Simulation summary

crystal; symmetry; method; remark; me* [m_0]
ScInZnSe3; Cmcm, #63; DFT-PBEsol; doubtful; 0.73
ordered LuAl0.5Ga0.5N2; C2/m, #12; DFT-r2SCAN; doubtful; 0.36